DFT results

SrMgZnGe2 [I-4m2], neutral germanium-on-zinc antisite defect, periodic cell with 25 atoms; DFT-r2SCAN; DOS near EF (about ±0.4 eV): 0.324 states/eV per atom
Ag2BC11F10 [Cm], dopants close together; HSE06+D3(BJ) (remark: doubtful: it includes the strain energy of another functional's geometry); E_int of the pair (< 0 for attraction): -2.155 eV
K2BeGeTe4 [I-4], neutral Ge vacancy, 32-atom cell; RS-DDH; calculated largest Eg near the Fermi energy: 1.810 eV; calculated gap between the highest occupied and lowest unoccupied levels: 1.810 eV
ScRu2Ga2 [P4/mbm], cadmium dopant on a gallium site, substitution level 1/12; DFT-PBEsol; DOS near EF (about ±0.4 eV): 0.426 states/eV per atom